r²SCAN predicts that F1 Li1 in Fm-3m (shear plane (110), shear direction [1-10], remaining stresses zero) (remark: past the first instability in r2SCAN) has a shortest Li-F distance (among the unstrained crystal's neighbours, at the highest stress) of 1.86 Å and a longest Li-F distance (among the unstrained crystal's neighbours, at the highest stress) of 2.41 Å.